First-principles data

| crystal | system | functional | remark | result |
|---|---|---|---|---|
| OH-terminated α-cristobalite SiO2(101) bearing 4.9 single Si–OH groups per square nanometer | B atom (bonded to 3 F, and to O of the surface) of intact adsorbed BF3, adsorption density 0.61 nm⁻² | r2SCAN+rVV10 | - | d_min(B–F) 1.34 angstrom; maximum B–F bond length 1.38 angstrom; B–O bond length to the surface 1.66 angstrom; height above the topmost non-hydrogen atom of the adsorbate-free surface 1.4 angstrom |
| Ni(111) surface carrying 19.2 adsorbed sulfur atoms per nm², with no termination before adsorption | removal of one surface atom as Ni(g), 0.62 nm² surface cell | rev-vdW-DF2//r2SCAN+rVV10 | not checked against measurements; a rebuilt layer, which a real surface needn't reach; an upper bound; its electronic state is in doubt | energy required for removal at the least strongly held site found, any ligands being taken from the surface 5.37 eV |